Calculated properties

trigonal Hf5TaC4 (space group P3m1, trigonal) / DFT-PBE / density: 12.44 g/cm³ / mean distance to the nearest neighbour: 2.230 Å / lattice constant a: 3.267 Å / lattice constant c: 16.19 Å / mean distance from the Hf site to its first shell of neighbours: 2.290 Å
trigonal ordered Cd0.8Hg0.2Te (space group P3m1, trigonal) / DFT-PBEsol / density: 6.228 g/cm³ / mean distance to the nearest neighbour: 2.814 Å / lattice constant a: 4.594 Å / lattice constant c: 37.59 Å / mean distance from the Te site to its 4 nearest neighbours: 2.815 Å